First-principles data

PET-OMat-S (machine-learned potential) predicts that LiNi4Sc8Zn3 (No. 139) has a formation energy of -0.39 eV per atom.
DFT (PBEsol) gives a CuPt2(100) slab (No. 63) (7.5 Å slab) a vacuum work function of 5.35 eV.
DFT (r2SCAN) predicts that Al2O4Sn (No. 40) has a calculated widest gap in the density of states around EF of 4.071 eV and a calculated E_LUMO − E_HOMO of 4.071 eV.
DFT (PBEsol) gives L12 MnPt3 (Pm-3m) a length of lattice vector a of 3.872 angstrom. In the lab, MnPt3 (Pm-3m) shows a = 3.9 Å (cP4).